Simulation summary

formula; case; functional; remark; result
gaseous TiOF2⁻; doublet, anion of: difluorooxotitanium; ωB97X-D3(BJ); -; zero-point energy 0.163 eV
the reaction star-C4* → CCC* + C* on Ru(10-15); star-C4: three bare carbon atoms around a fourth; r²SCAN+rVV10//rev-vdW-DF2; the same calculation in rev-vdW-DF2 missed its lab check; activation barrier from the adsorbed reactant 0.39 eV